Calculated properties

We ran rev-vdW-DF2 on the reaction CHCHCCHO* + O* → CHCHCCO* + OH* on Ru(10-15) (remark: not checked against measurements) and found that its ΔrE for separately adsorbed species is 0.30 eV.

When the etch step *MoBr2 + *Br → MoBr3(g) (the Mo is an adatom, and takes Br from the terrace) on Mo(110) with 3.6 Br per nm² on its terrace (1.12 nm² cell) is calculated with r2SCAN+rVV10 (remark: not checked against measurements), the E_rxn to the adsorbed product (lowest-energy configuration found) is 0.34 eV.